First-principles data

At the r²SCAN+rVV10 level, the band of the Si-O stretch of O bonded to Ru and Si (one mode per cell) at the reacting site before the step O-Ru(C5H5)* + H2O + H2O → O-Ru(OH)* + CpH + H2O (earlier: RuCp2 binds at O-H and loses Cp as CpH) on α-cristobalite SiO2(101) with 4.9 single silanols per nm² (1.6 nm² cell) (remark: such values missed their lab check in r2SCAN+rVV10) shows a harmonic wavenumber of 1016 cm^-1 and a harmonic frequency ω of the deuterated analog (D for H) of 1014 cm^-1.
According to rev-vdW-DF2, the band of the S-C stretch of CH2 bonded to C and S (one mode per cell) at the reacting site after the step OH* + EtSH → SEt* + H2O on (-111) facet of monoclinic HfO2 hydroxylated to 2.3 terminal and 2.3 bridging OH sites per nm² (1.3 nm² cell) (remark: such values missed their lab check in r2SCAN+rVV10; the product may have lower forms) has a harmonic wavenumber of 642 cm^-1.
At the rev-vdW-DF2 level, the band of the C-H stretch of CH bonded to two C and Si (one mode per cell) at the reacting site after the step Si-H* + CoCp2 → Si-C5H5* + CoH(C5H5) on Si(100)-(2×1), with one H on each dimer atom (1.2 nm² cell) (remark: the product may have lower forms) shows a harmonic wavenumber of 2961 cm^-1.
At the rev-vdW-DF2 level, the band of the symmetric C-H stretch of CH3 bonded to N (mixed with the C-H stretch of CH3 bonded to N; 2 modes per cell) at the reacting site after the step N-H* + Mo(NtBu)2(NMe2)2 → N-Mo(NtBu)2(NMe2)* + HNMe2 on β-Si3N4(0001) (NH2: 6.0 nm⁻², NH: 6.0 nm⁻²) (1.5 nm² cell) (remark: such values missed their lab check in r2SCAN+rVV10; the product may have lower forms) shows a harmonic freq. (intensity-weighted avg.) of 2851 cm^-1.